Simulation summary

compound & system & theory & remark & result \\
\hline
lone Ta ad-atom on Rh(110) & - & RPBE & the same calculation in r2SCAN+rVV10 missed its lab check on metal adatoms; the adatom is metastable, as it's lower once it enters or rearranges the surface & adsorption energy from the free atom (negative if bound) -7.916 eV \\
rutile GeO$_{2}$ & ($\mathrm{Ga_{Ge}}$ + $\mathrm{Al_{Ge}}$) complex, charge -1, spin 1/2, about Cs symmetry, nucleus: O with 1 Ge at 1.95 Å, 1 Al at 1.98 Å and 1 Ga at 2.05 Å, with the most spin & r2SCAN on HSE06 geometries & in a test radical the isotropic part was over 25% off the all-electron value & isotropic ¹⁷O hyperfine coupling a -70.6 MHz; axial ¹⁷O hyperfine coupling b (A∥ = a + 2b) -89.2 MHz \\